Calculated properties

zincblende GaSb in F-43m, #216, antimony monovacancy (V_Sb), q = +1 by DFT-PBEsol (remark: from a small supercell, whose images affect the defect strongly; a lower structure may have been missed; this charge state may not be the stable one) -> distance from the vacant site to Ga (the nearest Ga) 2.07 Å, distance from the vacant site to Ga (the 2nd nearest Ga) 2.08 Å, distance from the vacant site to Ga (the 3rd to 4th nearest Ga) 3.15 Å
MgO in Fm-3m, #225, Pb substituting for Mg (Pb_Mg), +2 charge state, 1 × 10²⁰ defects per cm³, excluding phonon scattering by free carriers by r2SCAN + T-matrix and Boltzmann transport (remark: this method missed its lab check on dopants that give free carriers; the defect's scattering is probably a little low) -> lattice thermal conductivity at 300 K (with only the defect's force-constant change) 45.6 W/(m K)
a bilayer of WSiGeN4 (N-Ge-N-W-N-Si-N from the bottom) on WSiGeN4 (N-Si-N-W-N-Ge-N from the bottom) in AbBcBbA AbBcBbA stacking, sites lettered from the bottom, anions in capitals by DFT (LDA) (remark: not checked against measurements) -> energy relative to AbBcBbA BcCaCcB stacking 47.03 meV per unit cell, interlayer spacing between the facing atomic planes 3.541 Å
pre-reaction complex of the gas-phase ligand exchange MoH3Cl + AlH3 → MoH4 + AlH2Cl, spin multiplicity 3 by PBE0-D3(BJ)//ωB97X-D3(BJ) (remark: not checked against measurements) -> enthalpy at 298 K relative to the separated reactants -177.2 kJ/mol
deposition of one formula unit of solid CoSi2 from one Co(CO)3(NO)(g) and 2 SiH2I2(g), releasing 3 CO(g), NO(g) and 4 HI(g) by ωB97M(2) with measured sublimation enthalpies and rev-vdW-DF2's formation energy of the solid (remark: the same calculation in ωB97M-V missed its lab check) -> reaction enthalpy at 298 K 5.11 eV
atomic B adlayer on Rh(100), periodic surface cell of 1.16 square nanometres by r2SCAN+rVV10//rev-vdW-DF2 (remark: the surface itself rearranges; lies above a mixture of thinner and denser layers in rev-vdW-DF2) -> mean formation energy per adsorbate (10.3 per nm², against BH3(g) and H2(g)) -2.10 eV
alpha-Al2O3 in R-3c, Ge on Al's site next to Hf on Al's site, charge -2, atom: Ge with 3 O at 2.04 Å and 1 Al at 2.46 Å, part of the defect by DFT (r2SCAN) -> Bader charge of Ge (ground state) 0.23 e
the aqueous reaction Si(CH3)2(OSiH3)(CH2CH2CF3) + H2O → Si(OH)(CH3)2(CH2CH2CF3) + SiH3(OH), undissociated molecules at 1 mol/L in pure water, no explicit solvent by PBE0-D3(BJ)/SMD//B3LYP-D4 (remark: checked against only a few measurements) -> Gibbs energy of reaction at 25 °C 10.0 kJ/mol
Al3InAs4 in P-43m, #215, Na substituting for Al (Na_Al), chemically ordered alloy by DD-RSH-CAM -> distance from the Na atom to its nearest neighbour, As (charge 0) 2.72 Å, displacement of the Na atom from the lattice site (charge 0) 0.28 Å, distance from the Na atom to its nearest neighbour, As (charge -2) 2.66 Å, displacement of the Na atom from the lattice site (charge -2) 0.03 Å
single Bi adatom at a close-packed step on vicinal Nb(110) by r2SCAN+rVV10 (remark: this method missed its lab check on barriers; the program warned about an electronic state; the slab's magnetism may be an artefact) -> hopping barrier on the upper terrace 0.254 eV, barrier for descending the step by a hop, from its upper edge 0.967 eV, Ehrlich-Schwoebel barrier by a hop (descent saddle less terrace saddle) 0.769 eV, barrier for descending the step by exchange, from its upper edge 0.691 eV, Ehrlich-Schwoebel barrier by exchange (descent saddle less terrace saddle) 0.492 eV
N2H4/fluorinated β-Ga2O3(010) (F_t 2.9 nm⁻², F_br 8.7 nm⁻²), molecular adsorbate, areal density 0.73 nm⁻² by r2SCAN+rVV10 (remark: the surface is metastable, as it has a lower form; a bond of the surface opens) -> deformation energy of the surface 0.69 eV, deformation energy of the adsorbate 0.16 eV, interaction energy of the deformed adsorbate and surface -3.17 eV, nonlocal dispersion term of the adsorption energy -0.19 eV, zero-point energy change on adsorption 0.13 eV, highest harmonic wavenumber of the adsorbate 3547 cm-1
α-cristobalite SiO2(101) slab with F coverage 4.9 nm⁻² and 3.7 nm⁻² of additional HF, recoil ejection of OSiF2(OH) from the surface, whole OSiF2(OH) group kicked along the outward surface normal, 1 O–Si bond to the surface, group's O atom 2.60 Å below the topmost atom, 1.63 nm² cell, 0 K by PBEsol on r2SCAN geometries (remark: not checked against measurements) -> frozen-atom removal energy (to take neutral OSiF2(OH) far away with every atom frozen) 7.02 eV
1L GaInSe3 (α-In2Se3 prototype, bottom→top Se-Ga-Se-In-Se), relaxed from polar initial positions, fourfold metal on the lower side, sixfold on the upper by HSE06 on r2SCAN+rVV10 geometries (remark: not checked against measurements) -> theoretical band gap 1.21 eV
HCHO* → CH2* + O* step on an Ir(111) slab with 2.5 Me-amd per nm² already adsorbed, 1.61 nm² cell, Me-amd: N,N'-dimethylacetamidinate by harmonic transition-state theory on RPBE//rev-vdW-DF2 -> log10 of the forward rate constant in s⁻¹ (200 °C) 1.7, log10 of the forward rate constant in s⁻¹ (300 °C) 3.6, log10 of the forward rate constant in s⁻¹ (400 °C) 5.1, log10 of the backward rate constant in s⁻¹ (300 °C, per site at unit coverages) 3.2
amorphous InZnO_x (In/Zn = 5/1), O atom (bonded to 4 In; 3.25 Å from the defect) at interstitial H (charge +1; as a hydroxyl; nearest metals In at 2.6 Å, In at 2.7 Å, In at 2.8 Å, In at 2.9 Å and In at 3.0 Å) by DFT (r2SCAN) (remark: not checked against measurements; a learned potential made the glass; without the cell's charged background, about 0.2 eV higher per unit of positive charge; with the core hole its sign may differ) -> initial-state O 1s binding-energy shift (relative to its element's mean in the defect-free film) 0.05 eV, initial-state O 1s binding-energy shift (relative to the same atom without the defect) 0.04 eV
polar orthorhombic Hf0.75Zr0.25O2 (space group 29) with a cation-site Ti fraction of 3.12%, fully relaxed, one Hf23Zr8TiO64 SQS, uniform shift-across (SA) switching path through Pbcm, O passing through the cation planes by HSE06 on r2SCAN+rVV10 geometries (remark: not checked against measurements) -> switching barrier 181.4 meV per formula unit
monoclinic ZrO2, Mn substituting for Zr (Mn_Zr), charge +2, spin 1/2, about C1 symmetry, nucleus: Zr with 7 O at 2.03 to 2.33 Å, 3.94 Å from the atom with the most spin by PBEsol on HSE06 geometries (remark: hardly checked against measurements for such a metal; the ground state is unsure; may be spin-contaminated; the isotropic part is numerically unsure by about 3 MHz; the isotropic part lacks core polarization) -> isotropic ⁹¹Zr hyperfine coupling a -14.0 MHz
amorphous In-Ga-Zn-O (In:Ga:Zn = 3:1:2), O atom (bonded to 2 In and 1 Zn; 3.20 Å from the defect) at an O vacancy with one H 2.0 Å away (charge -1; as H on metal; the missing O was bonded to 3 In; the metals nearest to the vacant site are In at 1.7 Å, In at 1.7 Å, In at 2.2 Å, Ga at 3.6 Å and Ga at 3.6 Å) by HSE06 on r2SCAN geometries (remark: such values missed their lab check; a learned potential made the glass; metals trap two of the electrons, and in HSE06 such forms are almost never as stable as charge +1) -> quadrupole coupling C_Q of ¹⁷O 3.70 MHz
unpassivated (110) face of rutile-structured TiO2, ordered monolayer of the thiol C12H10S (R-SH → RS* + H*, R = biphenyl-4-yl, H* on a surface anion) by optB88-vdW on rev-vdW-DF2 geometries (remark: not checked against measurements; sensitive to the slab's thickness; a small difference, which magnifies errors) -> reaction energy per added molecule (on going from 2.61 to 3.49 per nm², negative if favourable) -1.2 eV
interstitial Ga near a-SiO2 on a-InGaZnO4, model 2, 2.3 Å inside a-SiO2 from interface 2, O coordination number 4 (q = +3) and 1 (q = +1) by HISS (remark: one site in one model; a metastable level in HSE06; not converged with the cell's size; its depth differs with its charge; the same calculation in HSE06 missed its lab check) -> transition level above valence band of amorphous InGaZnO4 (+3/+2) 3.40 eV
Cl-terminated Si0.5Ge0.5(100)-(2×1) (one Cl per dimer atom), one impact of a neutral 25 eV H atom, normal incidence, aimed 0.1 Å from the highest Si atom, on a line passing 0.64 Å from an Cl 1.9 Å above the top and 0.10 Å from an Si at the top, slab at 0 K, at the moment of greatest force on the projectile by PBEsol on r2SCAN geometries (remark: not checked against measurements; one trajectory, not a mean) -> potential energy (relative to the slab at rest and the projectile far away) 8.97 eV
Sc atom dissolved interstitially in amorphous La2O3, net charge +3, Fermi energy at midgap, cell average over ground-state sites by r2SCAN+rVV10 on r2SCAN geometries (remark: not checked against measurements; a learned potential made the glass; the glass settled further in some cells) -> solution energy (against bulk Sc) -6.85 eV, solution energy (against a free Sc atom) -11.04 eV
wurtzite AlN, Ga-Mg pair (Ga_Al–Mg_Al), charge -1, atom: Ga with 4 N at 1.91 to 1.96 Å, part of the defect by r2SCAN ΔSCF (remark: such values missed their lab check, which had only other elements) -> core-level Ga 2p binding-energy shift (relative to Ga on Al's site at charge 0) -0.59 eV, initial-state part of the Ga 2p shift (relative to Ga on Al's site at charge 0) -0.58 eV, final-state (screening) part of the Ga 2p shift (relative to Ga on Al's site at charge 0) -0.01 eV
α-quartz GeO2, P substituting for Ge (P_Ge), total magnetic moment 1 μB for q = 0 and 0 μB for q = -1 by HISS (remark: one charge is never the lowest (negative U)) -> mass-weighted displacement ΔQ between the charge states (0/-1) 3.73 amu^½ Å, largest displacement of an atom between the charge states (0/-1) 0.31 Å